crystal; space group; system; lab value; method; result
AuSe3; P2/c; -; -; optB86b-vdW; "crystallographic density D_x 7.59 g cm⁻³; energy relative to the most stable decomposition products 1 meV per atom; total density of states (TDOS) at E_F 0.07 per eV per atom"
ErYO2(SeO4); I4_1/a; -; -; r2SCAN+rVV10; "crystallographic density D_x 6.49 g cm⁻³; energy relative to the most stable decomposition products -7 meV per atom"
Cs5KAsI3; Pmc2_1; NM calculation; -; DFT (r2SCAN); "crystallographic density D_x 3.40 g cm⁻³; atomization energy per atom 2.29 eV/atom"
Cu2SiO4; I4_1/amd; -; -; r2SCAN+U; "crystallographic density D_x 5.41 g cm⁻³; energy relative to the most stable decomposition products 107 meV per atom"
Ta3CoB3; Cmcm; -; -; DFT (r2SCAN); "crystallographic density D_x 13.65 g cm⁻³; energy relative to the most stable decomposition products 14 meV per atom; atomization energy per atom 7.49 eV/atom; total density of states (TDOS) at E_F 0.27 per eV per atom"
Ga5Si; R-3m; -; -; DFT (r2SCAN); "crystallographic density D_x 4.91 g cm⁻³; energy relative to the most stable decomposition products 31 meV per atom; atomization energy per atom 3.11 eV/atom; total density of states (TDOS) at E_F 0.34 per eV per atom"
Ta3SiBi2; P-1; -; -; DFT (r2SCAN); "crystallographic density D_x 12.08 g cm⁻³; energy relative to the most stable decomposition products 69 meV per atom; atomization energy per atom 5.77 eV/atom; total density of states (TDOS) at E_F 0.36 per eV per atom"
ZrTi2CdC2; P6_3/mmc; -; -; DFT (r2SCAN); "crystallographic density D_x 6.16 g cm⁻³; energy relative to the most stable decomposition products 32 meV per atom; atomization energy per atom 5.98 eV/atom; total density of states (TDOS) at E_F 0.37 per eV per atom"
V3Te2Se; Pmmn; -; -; r2SCAN+rVV10; "crystallographic density D_x 5.59 g cm⁻³; energy relative to the most stable decomposition products 334 meV per atom; atomization energy per atom 4.19 eV/atom"
rhombohedral barium cyanamide; -; -; BaCN2 (orthorhombic, Pn21a or Pnma): density 3.11 g/cm³ (single crystal, X-ray density, X-ray diffraction); r2SCAN+rVV10; "crystallographic density D_x 3.77 g cm⁻³; energy relative to the most stable decomposition products 76 meV per atom; atomization energy per atom 5.79 eV/atom"
RhAu3Sb2; P2/m; -; -; r2SCAN+rVV10; "crystallographic density D_x 13.10 g cm⁻³; energy relative to the most stable decomposition products 53 meV per atom; atomization energy per atom 4.01 eV/atom; total density of states (TDOS) at E_F 0.27 per eV per atom"
ZrAs2Se5; P-3m1; -; -; r2SCAN+rVV10; "crystallographic density D_x 5.45 g cm⁻³; energy relative to the most stable decomposition products 28 meV per atom; atomization energy per atom 3.85 eV/atom"
Ba2CaMnSe4; P2/m; -; -; DFT (r2SCAN); "crystallographic density D_x 4.84 g cm⁻³; energy relative to the most stable decomposition products 140 meV per atom; atomization energy per atom 4.33 eV/atom"
Sr2TiSiO6; P2_1; -; -; DFT (r2SCAN); "crystallographic density D_x 4.31 g cm⁻³; energy relative to the most stable decomposition products 88 meV per atom; atomization energy per atom 6.27 eV/atom"
V4SiC3; P6_3/mmc; -; -; DFT (r2SCAN); "crystallographic density D_x 5.52 g cm⁻³; energy relative to the most stable decomposition products 66 meV per atom; atomization energy per atom 6.34 eV/atom; total density of states (TDOS) at E_F 0.71 per eV per atom"
Ca3MoO5; C2/c; -; -; DFT (r2SCAN); "crystallographic density D_x 4.20 g cm⁻³; energy relative to the most stable decomposition products 108 meV per atom; atomization energy per atom 5.69 eV/atom"